Compound, Space group, Functional, Formation energy from the elements [eV/atom]
SrCa₃Cu₄, P3m1, r2SCAN+rVV10, -0.1
CaMg₅In₆, Immm, r²SCAN, -0.2
Ni₂IrPt₅, Pbam, r²SCAN, 0.0
Nb4AuGaC2, P-6m2, r²SCAN, -0.5
Mn₃Te₄, C2/m, r²SCAN, -0.5
Ba₆Lu₂W₃O₁₈, R-3m, r²SCAN, -3.1
Li₃Zn₂PtO₆, C2/m, r²SCAN, -1.5
Mg6Ga5, C2/m, r²SCAN, 0.0
K₂TeBr₂Cl₄, I4/m, r2SCAN+rVV10, -1.4
AcO(OH), P21, r²SCAN, -2.7
AlP₂O₆F, C2/c, r²SCAN, -2.6
KNiAsF₆, P3, r2SCAN+U, -2.4
Ta₃W₅, P4/mmm, r²SCAN, -0.1
KBa₃RuO₆, R-3c, r²SCAN, -2.3
Tl3Sc2PaTe6, C2/m, r2SCAN+rVV10, -0.9
CoIr4Ga5, P4/mmm, r²SCAN, -0.4
LaPdZn, P-62m, r²SCAN, -0.7
YPdGa₂, Cmcm, r²SCAN, -0.9
C10H6F3LiN6, P-1, r2SCAN+rVV10, -0.3
C4H14Cl4CuN2, P21/c, r2SCAN+rVV10, -0.5
Tl₂RhCl₆, R-3, r2SCAN+rVV10, -1.0
YRh₂Pt₃, Cmmm, r²SCAN, -0.6
La2Ni3GaSi4, P-4m2, r²SCAN, -0.7
Ni₂ScSnO₆, R3, r2SCAN+U, -2.0